BaMgZn₂Al₂ in P3̄m1 | r2SCAN meta-GGA | atomic volume 22.9 Å^3/atom
CsCl-type NpAs in Pm-3m | r2SCAN meta-GGA | absolute local spin moment on Np including SOC 3.59 Bohr magnetons | absolute local spin moment on As including SOC 0.23 Bohr magnetons | total spin mag. moment incl. SO coupling 3.87 μB per formula unit
Y₂Au₃Si₂ in C2/m | r2SCAN meta-GGA | 46 component of the elastic stiffness tensor in Voigt notation 8.0 GPa
Mg₂Pd₄CuSb in R3̄m | r2SCAN meta-GGA | plasma energy ħω_p 4.91 eV | RMS Fermi velocity 6.64 ×10⁵ m/s | ρ·λ 14.1 ×10⁻¹⁶ Ω m² | smallest intraband plasma frequency 3.55 eV | maximum plasma frequency 5.47 eV | ρλ product along the best axis 11.7 ×10⁻¹⁶ Ω m²
Mn₃Ti₃Sn₂O₁₆ in Cm | r2SCAN+U | 46 component of the elastic stiffness tensor in Voigt notation 2.4 GPa
BaPdAuGe2 in P4/nmm | r2SCAN meta-GGA | 11 component of the elastic stiffness tensor in Voigt notation 131 GPa | 12 component of the elastic stiffness tensor in Voigt notation 42.1 GPa | 13 component of the elastic stiffness tensor in Voigt notation 65.6 GPa | 33 component of the elastic stiffness tensor in Voigt notation 122 GPa | 44 component of the elastic stiffness tensor in Voigt notation 40.8 GPa | 66 component of the elastic stiffness tensor in Voigt notation 18.1 GPa
TaSnSb in Fddd | r2SCAN meta-GGA | Sb 5s electron count per atom (filled states) 1.6 | centroid of the occupied Sb 5s PDOS (EF = 0) -10.03 eV | Sb 5p electron count per atom (filled states) 3.3 | centroid of the occupied Sb 5p PDOS (EF = 0) -3.84 eV
MgZrCl₆ in P3̄1c | r2SCAN+SOC | magnitude of the valence-band spin splitting 0.00 meV | valence-band spin-splitting coefficient α 0.00 eV Å | magnitude of the conduction-band spin splitting 0.00 meV | spin-splitting parameter α of the conduction band 0.00 eV Å
Tl₂Np₂O₇ in C2/m | HSE06 hybrid DFT | calculated direct band gap 2.74 eV
K3AgSe2 in R-3c | r2SCAN+rVV10 | shortest Ag–Se bond length 2.45 Å | shortest K–Se bond length 3.30 Å
KSr₃Br₇ in C2/m | r2SCAN+SOC | magnitude of the valence-band spin splitting 0.00 meV | valence-band spin-splitting coefficient α 0.00 eV Å | magnitude of the conduction-band spin splitting 0.00 meV | spin-splitting parameter α of the conduction band 0.00 eV Å
TaVS₄ in P2/m | r2SCAN+rVV10 | ⟨V_Bader⟩(Ta) 11.6 Å³ | ⟨V_Bader⟩(V) 9.1 Å³ | ⟨V_Bader⟩(S) 24.2 Å³